Calculated properties

| formula | case | method | shortest bond from adsorbate Ge to surface Ru [Å] |
|---|---|---|---|
| GeCl4 on an otherwise clean Ru(0001) surface | coverage 0.99 per nm², reacted: split into GeCl (on Ru) and 3 × Cl (on Ru), 3 Ge-Cl bonds opened | rev-vdW-DF2 | 2.46 |